Compound; Symmetry; Method; V/N [Å³/atom]
orthorhombic NiMnNb; Imma; r2SCAN; 14